Simulation summary

When the reaction O-H* + SnMe(NMe2)3 → O-SnMe(NMe2)2* + HNMe2 (first ligand exchange) on low-cristobalite SiO<sub>2</sub>(101) carrying 4.9 single (Q³) SiOH groups per 100 Å² (1.63 nm² supercell) is calculated with HSE06-D3(BJ)//r2SCAN+rVV10, the slab ε<sub>LUMO</sub> referenced to the vacuum level (after the step, any evolved gas removed) is -0.95 eV.
When the reaction O-H* + SiHMe3 → O-SiMe3* + H2 (first ligand exchange) on hydroxylated α-Al2O3(0001), with 15.3 bridging OH per nm² (1.37 nm² cell) is calculated with HSE06-D3(BJ)//r2SCAN+rVV10, the slab ε<sub>LUMO</sub> referenced to the vacuum level (after the step, any evolved gas removed) is -0.71 eV.
We ran HSE06-D3(BJ)//r2SCAN+rVV10 on the etch step (*Si)3CH + HCl(g) → (*Si)3CCl + H2(g) (HCl replacing H) on 4H-SiC(000-1) with a monolayer of H (one on each outermost C atom) (0.98 nm² surface cell) (remark: on the hexagonally stacked one of this polytype's two terraces) and found that its position of the slab's lowest empty electronic level after the step and loss of any gaseous product (vacuum level set to zero) is -1.49 eV.
We ran r2SCAN+rVV10 on a neutral Al atom on Si's site in H-covered Si(001)-2×1, strained by −3.0% in its plane (2.22 nm² cell) (remark: its k-points omit Γ, so the gap may be too wide) and found that its lowest unoccupied level of the slab (with Al in the third atomic layer (between the dimer rows), relative to vacuum) is -4.79 eV, its highest occupied level of the slab (with Al in the third atomic layer (under a dimer row), relative to vacuum) is -4.98 eV and its lowest unoccupied level of the slab (with Al in the third atomic layer (under a dimer row), relative to vacuum) is -4.83 eV.
We ran r2SCAN+rVV10 on the etch step (*Si)(*SiH)SiI2 → the surface without it + SiI2(g) (SiI2 leaving; once the site has reacted with 1 HI) on Si(110) with a single hydrogen atom chemisorbed on each first-layer silicon atom (1.25 nm² surface cell) (remark: its k-points omit Γ, so the gap may be too wide) and found that its position of the slab's lowest empty electronic level after the step and loss of any gaseous product (vacuum level set to zero) is -3.47 eV.
When the etch step (*N)SiCl3 + HCl(g) → *NH + SiCl4(g) (HCl breaking the last Si-N back bond; once the site has reacted with 2 HCl) on β-Si<sub>3</sub>N<sub>4</sub>(0001) surface with 6.0 Cl atoms and 6.0 NH groups per nm² (1.50 nm² surface cell) is calculated with r2SCAN+rVV10 (remark: includes the strain of a crowded layer; one edge is a state of the slab's back), the position of the slab's lowest empty electronic level after the step and loss of any gaseous product (vacuum level set to zero) is -1.65 eV.
We ran r2SCAN+rVV10 on the reaction C2H5* + H* → C2H6(g) (recombinative desorption) at two top atoms that face each other across a trough (Ga-C2H5 and P-H) on otherwise clean GaP(110) (1.25 nm² cell) (remark: its k-points omit Γ, so the gap may be too wide) and found that its slab ε<sub>LUMO</sub> referenced to the vacuum level (after the step, any evolved gas removed) is -3.92 eV.
We ran HSE06-D3(BJ)//r2SCAN+rVV10 on the reaction F* + H* → HF(g) (recombinative desorption) at the two atoms of one dimer (Si-F and Ge-H) on otherwise Cl-covered Si(001)-2×1 (2.36 nm² cell) (remark: its k-points omit Γ, so the gap may be too wide) and found that its slab ε<sub>LUMO</sub> referenced to the vacuum level (after the step, any evolved gas removed) is -4.82 eV.